DFT results

| compound | symmetry | system | theory | remark | mean outward shift of the defect site's first shell of neighbours [Å] | largest shift of a host atom [Å] |
|---|---|---|---|---|---|---|
| TaNiSi | Pnma | neutral Si_Ni center, 24-atom cell | r2SCAN | - | 0.109 | 0.272 |
| Ti4Cu3Al | P4mm | neutral Vac_Ti center (site 4 of 4), 32-atom cell | r2SCAN | - | -0.066 | 0.239 |
| K4AgAuP2 | C2/m | neutral Vac_P center, 32-atom cell | r2SCAN | - | 0.006 | 0.236 |
| V2PdAgS4 | P-3m1 | neutral vanadium antisite on the Ag site, 32-atom cell | r2SCAN | doubtful | -0.019 | 0.019 |
| Zn2SnSi2O8 | C2/m | neutral Zn_Si center, 26-atom cell | r2SCAN | - | 0.238 | 0.293 |
| Hf3Pd4Bi2Sb2 | Fmm2 | neutral Vac_Sb center, 33-atom cell | r2SCAN | - | -0.064 | 0.121 |
| La2Rh3AlSi4 | P-4m2 | neutral Rh vacancy (5-fold site), 30-atom cell | r2SCAN | - | -0.079 | 0.419 |
| Li2MgGeTe4 | I-4 | neutral Vac_Li center (site 2 of 2), 32-atom cell | r2SCAN | - | -0.118 | 0.157 |
| BaIrSbO6 | P312 | neutral Vac_O center, 27-atom cell | r2SCAN | - | 0.015 | 0.343 |
| ordered Ge0.4375Si0.5625 | Cm | neutral Vac_Si center (site 7 of 9), 48-atom cell | r2SCAN | - | -0.177 | 0.375 |
| LiZrRhSn | F-43m | neutral Li_Zr center, 32-atom cell | r2SCAN | - | -0.116 | 0.299 |
| Mo2PtAl9 | R3 | neutral Vac_Mo center (next to 12 Al), 48-atom cell | r2SCAN | - | 0.015 | 0.111 |
| TaMnRuGa | F-43m | neutral Mn vacancy, 32-atom cell | PBEsol | - | -0.045 | 0.051 |
| Ti2PdCu2Zn2 | R-3m | neutral Zn_Pd center, 28-atom cell | r2SCAN | - | -0.004 | 0.019 |
| CaY2Se4 | P2/m | neutral Se vacancy (5-fold site), 28-atom cell | r2SCAN | - | -0.015 | 0.051 |
| Y4Co4Ga | C2/m | neutral Vac_Y center (14-fold site), 27-atom cell | PBEsol | - | -0.012 | 0.210 |